Computed values

[r²SCAN] Ti2Mo4In3C3 [C2/c]: g(E_F) = 0.47 per eV per atom
[r²SCAN] monoclinic Ni3 Se4 Te2 [#12]: g(E_F) = 0.35 per eV per atom
[r²SCAN] monoclinic intermetallic Ti6PdAl3 [#11]: g(E_F) = 0.62 per eV per atom
[r²SCAN] rhombohedral intermetallic Nb2V3Cr [#166]: g(E_F) = 0.63 per eV per atom